Calculated properties

monoclinic gallium oxide, vanadium substituting for gallium, charge 0, spin 1, on the Ga site with 6 O at a mean 2.00 Å, about Cs symmetry, nucleus: Ga with 4 O at 1.83 to 1.86 Å, 3.43 Å from the atom with the most spin, mean of 2 alike by HSE06 hybrid DFT (remark: the isotropic part lacks core polarization) → gallium-69 hyperfine parameter along the principal axis of weakest coupling 5.49 MHz, ⁶⁹Ga A-tensor eigenvalue of intermediate magnitude 5.57 MHz, largest-magnitude principal value of the ⁶⁹Ga hyperfine tensor 7.37 MHz
gallium nitride, complex formed by fluorine in an interstitial position and arsenic substituting for nitrogen (Fᵢ–As(N)), charge 0, spin 1/2, about Cs symmetry, nucleus: Ga with 3 N at 1.93 to 1.95 Å, 1 F at 2.15 Å and 1 As at 2.40 Å, 2.4 Å from the atom with the most spin by HSE06 hybrid DFT (remark: this charge is never the stable one; the isotropic part lacks core polarization) → gallium-69 hyperfine parameter along the principal axis of weakest coupling 10.2 MHz, ⁶⁹Ga A-tensor eigenvalue of intermediate magnitude 12.8 MHz, largest-magnitude principal value of the ⁶⁹Ga hyperfine tensor 77.6 MHz